When solid Ti(C12H26N2O2)(OiPr)2 (C12H26N2O2 has SMILES CN(CCN(C)CC(C)(C)[O-])CC(C)(C)[O-]) (molecular solid crystallizing in P-1, primitive cell containing 2 formula units) is calculated with rev-vdW-DF2, the mean Ti-O bond length is 1.888 Å, the mean Ti-N bond length is 2.339 Å, the shortest intermolecular H-H contact is 2.20 Å, the shortest intermolecular C-H contact is 2.85 Å and the shortest intermolecular C-C contact is 3.59 Å. When solid Ti(C4H9O)(C6H6NO)2(OiPr) (C4H9O has SMILES CC(C)C[O-], C6H6NO has SMILES [O-]Cc1ccccn1) (molecular solid crystallizing in P21/c, primitive cell containing 4 formula units) is calculated with rev-vdW-DF2, the mean Ti-O bond length is 1.892 Å, the mean Ti-N bond length is 2.268 Å, the shortest intermolecular O-H contact is 2.25 Å, the shortest intermolecular H-H contact is 2.02 Å, the shortest intermolecular C-H contact is 2.76 Å and the shortest intermolecular Ti-C contact is 4.28 Å.